Computed values

LAK ΔSCF on r2SCAN geometries run on a-InGaZnO (In:Ga:Zn = 2:1:1), O atom (neighbours Ga at 1.83 Å (which has 3 O), Zn at 1.93 Å (4 O), Zn at 1.99 Å (5 O); 2.6 Å from the defect) at an O vacancy holding one H (charge -1; as H on metal; the missing O was bonded to 2 In and 1 Ga; nearest metals In at 1.9 Å, Ga at 2.1 Å, In at 2.3 Å, Zn at 2.7 Å and Zn at 3.2 Å) (remark: not checked against measurements; a learned potential made the glass; it may ionize in a larger cell; metals trap two of the electrons, and in HSE06 such forms are almost never as stable as charge +1; without the cell's charged background, about 0.2 eV higher per unit of positive charge) finished: core-level O 1s binding-energy shift (relative to its element's mean in the defect-free film) = -0.25 eV
optB88-vdW//rev-vdW-DF2 run on surface decomposition of CH3CH(CH3)OH* to CH3CH(CH3)O* + H* on the Si termination of TiSi2(111) in the C54 phase (remark: the same calculation in rev-vdW-DF2 missed its lab check) finished: activation barrier from the adsorbed reactant = 0.41 eV, energy of the transition state relative to the gas-phase reactant = -0.21 eV
LAK + defect scattering theory run on W in Im-3m, #229, substitutional Sb (remark: spin-orbit coupling would change it) finished: residual resistivity in the dilute limit = 10.2 μΩ cm per at.%
PBEsol (partly with r2SCAN force constants) + T-matrix and Boltzmann transport run on α-Ge, substitutional W, charge q = 0, 2S = 2 (remark: the same calculation in r2SCAN missed its lab check; leaves out scattering by the defect's spin or reorientation; from a small supercell, whose images affect the defect strongly; the host's gap nearly or wholly closes in this functional) finished: threshold defect concentration (lowering the lattice thermal conductivity at 300 K by 10%) = 7.4e+18 cm⁻³, threshold defect concentration (lowering the lattice thermal conductivity at 300 K by 50%) = 1.6e+20 cm⁻³
r2SCAN+rVV10 run on (0001) surface of β-Si3N4 with 6.0 OH and 6.0 NH groups per square nanometre, reaction O-H* + MoO2Br2 → O-MoO2Br* + HBr, cell footprint 1.50 nm² (remark: the slab has a lower form) finished: H-Br distance at the transition state (a bond that the reaction forms) = 1.62 Å, Mo-O distance at the transition state (a bond that the reaction forms) = 1.95 Å, O-H distance at the transition state (a bond that the reaction breaks) = 1.32 Å, Mo-Br distance at the transition state (a bond that the reaction breaks) = 3.21 Å, lower bound on the transition state's imaginary frequency = 541 cm-1, zero-point correction to the transition-state energy (relative to the separated reactants) = -0.16 eV
DFT (PBEsol) run on wurtzite AlN with Mg on 25% of the cation sites and Zr on 25% of the cation sites, with the dopants filling adjacent basal planes in turn, stress-free, Al24Mg12Zr12N48 cell finished: longitudinal sound speed along c at open circuit = 7.89 km/s
DLPNO-CCSD(T)/CBS//B3LYP-D4 plus ωB97M-V/SMD solvation run on aqueous cleavage of the B-O bond of [B(OH)F2-OSiH3]⁻ (a cluster model of borosilicate glass) by HF, 3 additional explicit water molecules, 1 M etchant, dissociative pathway (remark: this method missed its lab check; rough, as its top isn't a saddle) finished: Gibbs energy barrier at 25 °C (largest rise from the reactants or any minimum reached first) = 75.2 kJ/mol, log10 of the Eyring rate per bond in s⁻¹ (25 °C, 1 mol/L of etchant) = -0.4
r2SCAN+rVV10 run on rutile-phase TiO2 containing 1 Mg in place of Ti and 1 vacant O site per 8 formula units, lowest-energy configuration found, (101) film coherently strained to MoO2, space group P1, ideal rutile axes (remark: not checked against measurements; for one orientation of the dopants) finished: lattice constant a = 4.620 Å, lattice constant b = 4.849 Å, lattice constant c = 2.951 Å, volume per formula unit = 33.00 Å³, largest deviation of a cell angle from 90° = 2.5 degrees
r2SCAN+rVV10 run on HfO2 (polar orthorhombic, Pca2_1) co-doped with Y on 6.25% and Sc on 6.25% of cation sites, with charge-compensating vacancies on 3.12% of the O sublattice, stress-free, one SQS (Hf28Y2Sc2O62), homogeneous switching, polar layers become spacers and spacers become polar (remark: this method missed its lab check; real films switch at far lower fields) finished: intrinsic coercive field from the path's steepest slope (forward) = 9.6 MV/cm, intrinsic coercive field from the path's steepest slope (backward) = 8.4 MV/cm
CCSD(T)//PBE0-D3(BJ) run on the gas-phase reaction SiMe3(vinyl) → SiHMe3 + C2H2 (remark: not checked against measurements) finished: reaction enthalpy at 298 K = 175.0 kJ/mol
PBE0-D3(BJ)//ωB97X-D3(BJ) run on gas-phase dissociation InMeCl2 → InCl2 + CH3 (remark: not checked against measurements) finished: bond dissociation energy at 0 K = 2.57 eV
HSE06 (partly with r2SCAN force constants) + T-matrix and Boltzmann transport run on α-Al2O3, Al vacancy, charge state -3, free-carrier scattering neglected, defect concentration 1 × 10²⁰ cm⁻³, directionally averaged (remark: the same calculation in r2SCAN missed its lab check on dopants that give free carriers; the defect's scattering is probably a little low; the change in the bonds probably reaches beyond the atoms calculated; a lower structure may have been missed; this charge state may not be the stable one) finished: reduction of the lattice thermal conductivity at 300 K = 24 %, added thermal resistivity at 300 K = 8.6 m K/kW
r2SCAN meta-GGA run on GaN (wurtzite), Si content 6.25% of cation sites, compensating cation vacancies 2.08% of cation sites, zero stress, one Ga44Si3N48 SQS supercell, coherent switching path through the planar layered-hexagonal structure (remark: the same calculation in r2SCAN+rVV10 missed its lab check; real films switch at far lower fields) finished: intrinsic coercive field from the path's steepest slope (forward) = 39.3 MV/cm, intrinsic coercive field from the path's steepest slope (backward) = 39.0 MV/cm
harmonic transition-state theory on RPBE//rev-vdW-DF2 run on the reaction Al(CH3)3F* + RuF4* → Al(CH3)2F* + Ru(CH3)F4* on Ru(0001) (remark: a bond is so stretched that an adsorbate may be little more than its pieces; a pose with a barely broken bond is lower; the path may not begin at the reactant's pose; only an estimate, as no saddle converged; a reactant or product has no intact minimum; further bonds break past the saddle) finished: log10 of the forward rate constant in s⁻¹ (200 °C, per site at unit coverages) = -2.8, log10 of the forward rate constant in s⁻¹ (300 °C, per site at unit coverages) = -0.2, log10 of the forward rate constant in s⁻¹ (400 °C, per site at unit coverages) = 1.7
DLPNO-CCSD(T)/CBS//B3LYP-D4 plus ωB97M-V/SMD solvation with no outer waters and a literature proton hydration energy run on aqueous-phase deprotonation [In(NH3)(H2O)5]³⁺ → [In(NH3)(OH)(H2O)4]²⁺ + H⁺ (remark: the same calculation in ωB97M-V/SMD missed its lab check; the method's mean absolute error on like measurements is 4.4 log units) finished: pKa at 25 °C = 0.3
r2SCAN with semicore states run on indium zinc oxide (amorphous, 1 In per 2 Zn), Zn atom (bonded to 3 O at 1.94 to 1.95 Å), pristine, quenched model 2 (remark: such values missed their lab check; a learned potential made the glass) finished: quadrupole coupling C_Q of ⁶⁷Zn = 50.4 MHz
r2SCAN ΔSCF on r2SCAN+rVV10 geometries run on adsorbate-free Mo (110) facet, C atom (in C8H24N4Ta; bonded to 3 H and N; one of 8 alike) of the adsorbed product of the step Ta(NMe2)5 → Ta(NMe2)4* + NMe2*, surface coverage 0.89 nm⁻² (remark: not checked against measurements; the product may have lower forms; the hole is probably overscreened in this small cell; a charge-transfer final state, so the main line may lie higher) finished: core-level C 1s binding-energy shift (relative to C bonded to 3 H and N in gaseous Ta(NMe2)5, after adding the adsorbate-free surface's work function) = 0.59 eV, final-state (screening) part of the C 1s shift (relative to C bonded to 3 H and N in gaseous Ta(NMe2)5, after adding the adsorbate-free surface's work function) = -1.62 eV
scalar-relativistic ωB97M-V run on isolated neutral Ne–Ga diatomic system, spin-polarized (unrestricted), lowest state found (remark: unlike r2SCAN's) finished: net number of unpaired spins (0.25 Å apart) = 1
r2SCAN molecular dynamics run on bare TiN(100), recoil ejection of N from the surface, kick along the outward normal to the N atom, which has 5 N-Ti bonds to the surface and is outermost, 0.71 nm² cell at 0 K, one trajectory after a recoil of 9.635 eV finished: kinetic energy of the N along the normal (at 62.61 fs) = 0.56 eV
scalar-relativistic CCSD(T) run on isolated neutral Ar–Pt diatomic system, spin-polarized (unrestricted), lowest state found (remark: unlike r2SCAN's) finished: net number of unpaired spins (2.4 Å apart) = 0.00, net number of unpaired spins (2.6 Å apart) = 0.00
PBEsol ΔSCF on r2SCAN+rVV10 geometries run on bare Ir(111), surface Ir atom (bonded to 9 Ir, and to B of the adsorbate; 0.1 Å above the adsorbate-free surface's top heavy atom) beside intact adsorbed BCl3, coverage 0.98 per nm² (remark: its lab check passed, but had no case like this; at best metastable, as a reacted form is lower) finished: core-level Ir 4f7/2 binding energy (from the Fermi level, calibrated to one measured line) = 60.37 eV, core-level Ir 4f7/2 binding-energy shift (relative to the substrate's own line) = -0.44 eV
LAK on r2SCAN geometries run on indium zinc oxide (amorphous, 1 In per 1 Zn), O atom (bonded to 1 In and 3 Zn; 3.69 Å from the defect) at interstitial H (charge +1; as a hydroxyl; nearest metals Zn at 2.4 Å, Zn at 2.6 Å, In at 2.6 Å, In at 2.8 Å and In at 3.0 Å) (remark: such values missed their lab check; a learned potential made the glass) finished: quadrupole coupling C_Q of ¹⁷O = -1.61 MHz
r2SCAN+rVV10//rev-vdW-DF2 run on reaction Al(CH3)(Cp)* → Al(Cp)* + CH3* on Al/Ni-terminated NiAl(110) (remark: this method puts whole depositions too far uphill) finished: reaction energy (each species adsorbed separately) = -0.36 eV
r2SCAN with HSE06 band edges run on rutile O2Sn, Pt interstitial (remark: a lower state may be missing; an unsure finite-size correction; a charge may not be stable) finished: zero phonon line (hole capture at charge +3) = 1.51 eV, relaxation energy (hole capture at charge +3) = 1.48 eV, mean phonon energy (hole capture at charge +3) = 46 meV, lower bound on the Huang Rhys factor (hole capture at charge +3) = 32.0, classical barrier to nonradiative capture (hole capture at charge +3) = 0.00 eV
r2SCAN ΔSCF run on diamond cubic Si in Fd-3m, Ga on Si's site next to Ge on Si's site, charge -1, atom: Ga with 3 Si at 2.38 Å and 1 Ge at 2.42 Å, part of the defect (remark: such values missed their lab check, which had only other elements; one k-point can split like atoms by about 0.3 eV) finished: core-level Ga 2p binding-energy shift (relative to Ga on Si's site at charge -1) = 0.03 eV, initial-state part of the Ga 2p shift (relative to Ga on Si's site at charge -1) = 0.02 eV, final-state (screening) part of the Ga 2p shift (relative to Ga on Si's site at charge -1) = 0.01 eV
RPBE//rev-vdW-DF2 run on TiCp adsorbed on Al-terminated Al3Ti(110) (remark: the same calculation in rev-vdW-DF2 missed its lab check) finished: formation energy (against Ti(s), CH4(g) and H2(g)) = 4.99 eV
LDA on r2SCAN+rVV10 geometries run on polar Pca2_1 Hf0.5Zr0.5O2(001) slab between the N faces of two NbN(111) electrodes shorted together, film thickness 8 cation planes, ordered cation arrangement, misfit strain taken up by rock-salt NbN, sharp interfaces, no domain walls, P measured from cubic fluorite (remark: the same calculation in r2SCAN+rVV10 missed its lab check; an electrode reconstructed; includes any change in the interface's bonding) finished: change in the electron barrier on polarization switching (pointing away from the electrode minus toward it) = -1.27 eV
DFT-LDA run on B-doped wurtzite Al0.67Sc0.33N with B on 16.7% of cation sites, (0001) film, -2% epitaxial strain, one Al24Sc16B8N48 SQS supercell, single-domain state (remark: the same calculation in r2SCAN+rVV10 missed its lab check) finished: piezoelectric constant d33,f of a clamped film (along its normal) = 9.16 pm/V
PBE0-D3(BJ)/SMD//B3LYP-D4 run on the aqueous oxidation of the Si-Si bond of SiH3-SiH3 (a cluster model of silicon) by H2O2 with F⁻, 3 further explicit waters, etchant at 1 mol/L, its parts already together, an alternative to the lowest path found, multistep oxidation (remark: this method missed its lab check) finished: Gibbs energy barrier at 25 °C (largest rise from the reactants or any minimum reached first) = 90.6 kJ/mol
PBE0-D3(BJ)//ωB97X-D3(BJ) run on gaseous Ni(CO)3(OH2), name: aquatricarbonylnickel (remark: not checked against measurements; the double hybrid and the other functionals disagree) finished: vertical ionization energy = 7.72 eV, adiabatic ionization energy = 7.06 eV
ωB97X-D3(BJ) run on gaseous AlMeBr2⁺, doublet, cation of: dibromo(methyl)aluminium finished: Al-C distance = 1.902 Å, Al-Br distance (center to ligand) = 2.291 Å, Br-Al-Br angle = 79 degrees, smallest Br-Al-C angle = 140 degrees, largest Br-Al-C angle = 141 degrees
DFT-LDA run on Ba-alloyed SrTiO3 perovskite with 4 Ba on the Sr sublattice per 8 formula units, one quasi-random cell, (001) film at -3% biaxial strain, space group P42mc (remark: not checked against measurements; for one orientation of the dopants) finished: calculated band gap = 1.92 eV